Simulation summary

Within harmonic transition-state theory on RPBE//rev-vdW-DF2, the reaction of adsorbed Ti(CH3)Cl3 with adsorbed SiCl3 to adsorbed Ti(CH3)Cl2 and adsorbed SiCl4 on Si-terminated C49-TiSi2(021) (axes a < c < b) (remark: the surface itself rearranges; the path may rise further; only an estimate, as no saddle converged; further bonds break past the saddle) is found to have a log10 of the reverse rate coefficient in s⁻¹ per surface site at 300 °C, for unit coverages of the reacting species of 11.8.